Computed values

Formula & Case & Functional & Remark & Coverage-induced shift of the transition-state energy from its clean-surface value, both relative to the gas phase [eV] \\
\hline
HCHO* → HCO* + H* on Ir(111) already carrying 7.8 × 10¹⁴ CO/cm² & in-plane cell area 1.03 nm² & rev-vdW-DF2 & this method missed its lab check on clean surfaces' barriers; the layer rearranges into a higher form than its reference, and a lower one may exist; the saddle is mainly another motion than the bond's breaking; the clean surface's value is doubtful & 0.37 \\